beta-gallium oxide, oxygen-site selenium, Wyckoff letter i, multiplicity 4, bonded to 3 Ga, mean bond length 1.91 Å | r2SCAN with HSE06 band edges (remark: the host's gap may be too narrow) | charge-state transition level (+2/0) referenced to the VBM: 1.62 eV | charge-state transition level (+2/0) under the CBM: 2.57 eV
β-silicon nitride, interstitial oxygen next to interstitial hydrogen, net magnetization 1 μB (q = -2), 0 μB (q = -3), metastable geometry for q = -2 | HISS (remark: one charge is never the lowest (negative U); the pair isn't bound at some charges; this method missed its lab check) | charge-state transition level (−2/−3) referenced to the VBM: 3.16 eV | charge-state transition level (−2/−3) under the CBM: 3.47 eV
4H-silicon carbide, interstitial cobalt | G₀W₀@r2SCAN + r2SCAN relaxation energies (remark: a lower state may be missing; less sure for a partly filled d or f shell; a charge may not be stable; an unsure finite-size correction; the host's gap may be too narrow; not converged with the cell's size; not checked against measurements) | charge-state transition level (+3/+2) referenced to the VBM: 0.06 eV
monoclinic hafnium oxide, hafnium-site lutetium, total spin moment of 2 μB in the +1 charge state and 1 μB in the 0 charge state | HSE06 hybrid DFT (remark: the same atoms are lower as another defect; the host itself traps this carrier about as well) | charge-state transition level (+1/0) referenced to the VBM: 0.28 eV | charge-state transition level (+1/0) under the CBM: 5.44 eV
hexagonal boron nitride, boron-site tungsten | G₀W₀@r2SCAN + r2SCAN+rVV10 relaxation energies (remark: spin-orbit coupling matters here, and is left out; less sure for a partly filled d or f shell; a charge may not be stable; the host's gap may be too narrow; not converged with the cell's size; not checked against measurements) | charge-state transition level (−1/−2) referenced to the VBM: 5.82 eV
freestanding 1T-PtSe$_2$ monolayer with one Cu adatom | rev-vdW-DF2 (remark: such values missed their lab check) | charge-state transition level (+1/0) referenced to the VBM: 0.64 eV | charge-state transition level (+1/0) under the CBM: 0.66 eV | (+1/0) charge transition level relative to the vacuum level: -5.22 eV | charge-state transition level (0/−1) referenced to the VBM: 1.15 eV | charge-state transition level (0/−1) under the CBM: 0.15 eV | (0/-1) charge transition level relative to the vacuum level: -4.71 eV
monoclinic zirconia, interstitial manganese | DD-RSH-CAM (remark: a lower state may be missing; less sure for a partly filled d or f shell; a charge may not be stable; this method missed its lab check) | charge-state transition level (−1/−3) referenced to the VBM: 6.17 eV | charge-state transition level (−1/−3) under the CBM: 0.12 eV
θ-alumina [C2/m], oxygen vacancy next to the oxygen vacancy, lowest-energy configuration for each charge state | HSE06 hybrid DFT (remark: its two charges lie on unlike sites or axes; not checked against measurements) | charge-state transition level (+2/0) referenced to the VBM: 3.42 eV | dε(+2/0)/dP, referenced to the VBM: -17 meV/GPa | pressure dependence of the (+2/0) level depth below E$_C$, d(E$_C$ − E$_T$)/dP: 63 meV/GPa
3R-MoS2 [R3m], interstitial As | DD-RSH-CAM (remark: a lower state may be missing; this method missed its lab check) | charge-state transition level (+1/−1) referenced to the VBM: 0.54 eV | charge-state transition level (+1/−1) under the CBM: 0.84 eV
interstitial Mo inside the layer in free-standing monolayer 2H-MoSe2 | r2SCAN+rVV10 with spin–orbit coupling (remark: such values missed their lab check) | charge-state transition level (+2/+1) referenced to the VBM: -0.26 eV | charge-state transition level (+2/+1) under the CBM: 1.72 eV | (+2/+1) charge transition level relative to the vacuum level: -5.74 eV
diamond cubic silicon, rhodium on a lattice site, lowest-energy configuration for each charge state | DD-r2SCAN | charge-state transition level (+1/0) referenced to the VBM: 0.57 eV | dε(+1/0)/dP, referenced to the VBM: -3 meV/GPa | pressure dependence of the (+1/0) level depth below E$_C$, d(E$_C$ − E$_T$)/dP: -14 meV/GPa; vs lab value: Si (Fd-3m): defect level below the conduction band 0.58 eV (for Rh, donor, substitutional, DLTS)
hexagonal molybdenum ditelluride, interstitial aluminum | HSE06 + a hydrogenic model with r2SCAN's band mass (remark: a lower state may be missing; may be too deep; this method missed its lab check) | charge-state transition level (+1/0) referenced to the VBM: 1.18 eV | charge-state transition level (+1/0) under the CBM: 0.03 eV